Simulation summary

PET-OMat-S (machine-learned potential) gives Fe_Ir in A15 Ti3Ir (1 in 8) an energy of substitution of 2.15 eV.
PBE+D3(BJ) gives a neutral Pb-on-Bi antisite (site 1 of 2) in kochkarite (PbBi4Te7) (P-3m1) (36-atom cell) a mean outward NN displacement Δr around the defect of 0.043 Å and a greatest distance moved by any host atom of 0.045 Å.
DFT-PBEsol predicts that the (11-20) surface of TaWN2 (P-6m2) (4.3 Å film) has a mean nearest-neighbor separation of 2.090 Å, a z_max − z_min of the slab's atomic positions of 2.758 Å and a minimum nearest-neighbour distance of 2.043 Å.
DFT-r2SCAN predicts that Sn3O4 (P42/mbc) has an electron band mass of 0.33 m₀.
DFT (LDA) predicts that the omega-phase titanium(11-20) surface (11.4 Å film) has a WF of 4.38 eV. In the lab, Ti (P63/mmc) shows a work function of 4.2 eV (photoelectric emission).
DFT (LDA) gives Sb2SSeI2 (Pmc2_1) a hole conductivity effective mass (directional harmonic mean) of 0.658 m₀.
DFT-PBEsol predicts that the IrCo6(100) surface (C2/m) (12.4 Å film) has a mean nearest-neighbor separation of 2.420 Å, a z_max − z_min of the slab's atomic positions of 11.64 Å and a minimum nearest-neighbour distance of 2.352 Å.
DFT-PBEsol predicts that the MgCd2ZnS4(010) surface (Cm) (8.0 Å film) has a surface energy γ of 0.42 J/m2.